Calculated properties

intermetallic SrCoAl$_{6}$ (space group P4/mmm, no. 123) was studied in r²SCAN, where its reflectance at 450 nm equals 53 %, its reflectance at 550 nm equals 54 %, its reflectance at 633 nm equals 50 % and its reflectance at 650 nm equals 48 %.

intermetallic CaAg$_{2}$Ga (space group Pnma, no. 62) was studied in r²SCAN, where its reflectance at 450 nm equals 64 %, its reflectance at 550 nm equals 62 %, its reflectance at 633 nm equals 61 % and its reflectance at 650 nm equals 61 %.

intermetallic LaMg$_{3}$Pd$_{2}$ (space group P6/mmm, no. 191) was studied in r²SCAN, where its reflectance at 450 nm equals 44 %, its reflectance at 550 nm equals 56 %, its reflectance at 633 nm equals 67 % and its reflectance at 650 nm equals 69 %.

intermetallic YbPdSn$_{2}$ (space group Cmcm, no. 63) was studied in r²SCAN, where its reflectance at 450 nm equals 50 %, its reflectance at 550 nm equals 53 %, its reflectance at 633 nm equals 52 % and its reflectance at 650 nm equals 52 %.